First-principles data

Q: What does DFT (PBE) give for trigonal Ta₂WSi₃C₆ (P3m1, no. 156)?
A: The V/N is 12 Å³ per atom.

Task: estimate the EAM (force field) result for trigonal Ni₃Ag₂Cu (P3m1, no. 156) (remark: without LO-TO splitting).
Answer: highest optical phonon frequency at Γ 279 cm⁻¹

Task: estimate the DFT (PBEsol) result for KLaSi4 (Pmmm).
Answer: ΔHf -0.2 eV atom⁻¹

Q: What does DFT (r2SCAN) give for YBO3 (Pm-3m)?
A: The effective mass of electrons is 0.46 m_e.

Q: What does DFT (PBEsol) give for tetragonal Fe₆CoPt (P4/mmm, no. 123) ((001)-plane biaxial strain: +3%)?
A: The a-axis lattice constant is 4.166 Å, the unit-cell parameter c is 5.547 Å, the mass per unit volume is 10.16 g/cm³, the average nearest-neighbor distance is 2.484 Å, the shortest Fe nearest-neighbour distance is 2.466 Å and the distance from iron to the furthest atom in its first coordination sphere is 2.946 Å.

Task: estimate the DFT (PBEsol) result for WO3 (Pm-3m) (-3% biaxial strain in the (110) plane, other dimensions held).
Answer: theoretical direct band gap 1.475 eV
As measured, unstrained WO3 (P21/c) has a smallest direct gap of 3.5 eV (direct optical gap, photoelectrochemical).

Task: estimate the PBE+D4 result for tetragonal Cd₂SeTe (P-4m2, no. 115).
Answer: theoretical Eg 0.5 eV

Task: estimate the DFT (PBEsol) result for trigonal Co₂AuCu₃Sn₆ (P312, no. 149) (+3.6% axial strain along [11-20] at fixed cross-section).
Answer: average nearest-neighbor distance 2.577 Å, shortest Co nearest-neighbour distance 2.564 Å and distance from cobalt to the furthest atom in its first coordination sphere 2.667 Å

Task: estimate the PET-MAD-S 1.6 (machine-learned potential) result for InAlPSb (R3m).
Answer: V/N 27 Å³ per atom

Q: What does DFT (PBE) give for orthorhombic Fe₂CoPtNi₈ (Amm2, no. 38) (-3.6% strain applied along the [001] axis)?
A: The electronic density of states near the Fermi level (within about 0.4 eV) is 1.005 states/eV per atom, the DOS spin polarization near EF is -53.89 % and the maximum local spin moment is 2.855 μB.

Task: estimate the WC result for hexagonal CoCu (P-6m2, no. 187).
Answer: electronic density of states near the Fermi level (within about 0.2 eV) 0.910 states/eV per atom, mean Fermi velocity ⟨vF⟩ 3.484 10⁵ m/s, DOS spin polarization near EF -64.06 % and maximum local spin moment 1.637 μB

Task: estimate the HSE06@PBE result for orthorhombic Sn₂SiGeO₈ (Cmmm, no. 65) (pressurized to 8 GPa).
Answer: theoretical Eg 3.7 eV